First-principles data

At the r2SCAN level, Nb₃Te₂ [#139] shows a logarithmic mean energy of the phonons that couple in r2SCAN of 14.2 meV, a London penetration depth without defects in r2SCAN of 59 nm, a coherence length without defects in r2SCAN of 445 nm, a spread of the superconducting gap over the Fermi surface in r2SCAN of 84 % and a product of λ and the phonons' mean square energy in r2SCAN of 149 meV². According to r2SCAN, Zr₅TiN₆ [#12] has a magnetic moment of 0.0 μB/atom. At the r2SCAN level, the (110) surface of Cs2CoF6 [Fm-3m] (no spin) shows a surface energy of 0.2 J/m2. According to diffusion Monte Carlo on cohesion (with LDA's fixed nodes, against r2SCAN), Ca₄Al₂Si₂O₁₁ [#5] has a correction by diffusion Monte Carlo to the cohesive energy of -0.05 eV per atom.